DFT results

Sc5Te4 (I4/m), (110) surface by r2SCAN+rVV10 => WF 3.22 eV
Y₈Al₇VO₂₄ (P1̄, No. 2) by r2SCAN0 => V/N 10.2 Å^3/atom
BaSiP₂ (C2/c, No. 15) by DFT (r2SCAN) => incompressibility 58 GPa
MgZnSnO₄ (P4₁22, No. 91), ion: H, by: interstitial, directions: 1 by r2SCAN (on a learned potential's structures, which DFT didn't relax again where its forces were small, with any size correction from that potential's own relaxations) => hydrogen interstitial migration energy along the most favorable pathway 0.37 eV
Na₂MgSnS₄ (I4̄, No. 82) by r2SCAN+rVV10 => elongation of the equilibrium crystal shape 1, Wulff shape flatness 1.04, area fraction of {001} facets in the Wulff shape 3 %
Na2Fe(SO4)F3 (P21/m) by r2SCAN+U => incompressibility 35 GPa
VMoC (P3m1, No. 156), Pᵢ by DFT (r2SCAN) => excess volume of the cell with one added P atom over the pristine cell 13.4 Å3, change in the cell's net magnetic moment due to a single phosphorus interstitial 0.00 Bohr magnetons
PdCu₂Se (Cmcm, No. 63), (111) face by RPBE (remark: perhaps lowered by a distortion) => E_surf 0.10 J m⁻²
chalcopyrite CdSnSb₂, (312) face by r2SCAN+rVV10 => E_surf 0.61 J m⁻²
In3VO7 (Cmcm) by r2SCAN+U => calculated density 6.40 g cm⁻³, E_compound − E_competing phases 63 meV atom⁻¹
Ag3CdF6 (P21/c) by hybrid DFT (HSE06) => calculated direct gap Eg^dir 1.51 eV
Sc₂SiTe (R3̄m, No. 166) by DFT (r2SCAN) => elongation of the equilibrium crystal shape 1, Wulff shape flatness 1.02, relative area of the most exposed facet family in the Wulff construction 94 %, weighted surface energy of the Wulff shape 0.686 J m⁻², formation energy at a particle size of 5 nm -0.925 eV atom⁻¹, equilibrium morphology sphericity 0.82
Li₃MnGa₄ (I4/mmm, No. 139), (100) face by DFT (r2SCAN) => WF 3.39 eV
LaSnO (P4/nmm), (100) surface by DFT (r2SCAN) => WF 2.67 eV
Fe₃Pt₄Ga (P4/mmm, No. 123), (112) face by DFT (r2SCAN) => E_surf 1.61 J m⁻²
Hf₆OsMo₁₁O₄₈ (Cm, No. 8) by r2SCAN+rVV10 (remark: the magnetic order is undecided) => maximum magnetic moment on an individual atom 0.65 Bohr magnetons, μ0M 0.02 T, magnetic energy difference ΔE = E_other − EFM (lowest-energy other order) 0.0 meV per magnetic atom
InGa₂AlO₆ (C2/c, No. 15) by DFT (r2SCAN) => static dielectric constant κ 10.3
BaGa₂As₂ (P2₁/c, No. 14), (121) face by DFT (r2SCAN) (remark: on (121), C next to Ga, H to As and Ga) => Ea(CH₄* dissociation, r2SCAN) 1.72 eV, dissociative adsorption barrier of gas-phase CH₄ (r2SCAN) 1.563 eV, r2SCAN TS energy for CH₄ dissociation relative to the gas-phase molecule and clean surface 1.56 eV
AgTa3O8 (Ibam) by r2SCAN, of the electrons alone, at long wavelengths => birefringence Δn 0.101, index of refraction (n) 2.405
KCuHfS₃ (Cmcm, No. 63), (010) face by r2SCAN+rVV10 (remark: about 2.1 eV more on a face of like energy) => χ (semilocal DFT) 1.31 eV, semilocal ionization energy 2.26 eV
CeHoSi (I4/mmm, No. 139) by r2SCAN+rVV10 => V/N 23.6 Å^3/atom
Rb16Hg7CrF32 (P4/mmm) by r2SCAN0 => enthalpy of formation -2.50 eV atom⁻¹
KZnAs (P4/nmm) by hybrid DFT (HSE06) => calculated direct gap Eg^dir 0.83 eV
MgRh₆SiP₃ (P6̄m2, No. 187) by r2SCAN+rVV10 => V/N 13.7 Å^3/atom
ScMoO₄ (C2/m, No. 12) by r2SCAN0 => V/N 11.2 Å^3/atom
Nb₂Pd₃Se₈ (Pbam, No. 55) by hybrid DFT (HSE06) => calculated direct gap Eg^dir 1.08 eV, calculated electronic band gap Eg with SOC included 1.00 eV
HgZn4S5 (I-4) by hybrid DFT (HSE06) => p-type Fermi surface complexity factor calculated with the HSE06 hybrid functional 2.4, minimum effective mass of holes over all directions at the HSE06 level 0.87 m0, mh* in the heaviest direction (HSE06) 0.87 m0, smallest HSE06-calculated vertical energy distance from the hole band to the next band near the VB edge 0.00 eV, assured hole Fermi surface complexity factor (HSE06) 2.4, assured hole DOS mass mdh calculated with the HSE06 hybrid functional 1.54 m0
Zr₅Co₄Ni (C2/m, No. 12), elements: metals by DFT (r2SCAN) => lowest antisite pair formation energy 0.13 eV
ZnMo₂O₇ (P2₁, No. 4), Ga_Zn by the study of a defect in HSE06 (with r2SCAN's lattice and size correction) => HSE06 defect acceptor level above the VBM 4.53 eV, depth of the deepest CTL from the closest band edge (HSE06 hybrid functional) 1.06 eV, dopant donor level below the CBM (HSE06) 1.06 eV
zinc azide (P2₁/c, No. 14) by r2SCAN+rVV10 => net magnetic moment μ 0.00 Bohr magnetons per atom
Ba₂In₂Bi₃ (C2/m, No. 12) by r2SCAN+rVV10 => incompressibility 30 GPa
Ta3Al (Cmcm), (010) surface by DFT (r2SCAN) => WF 4.78 eV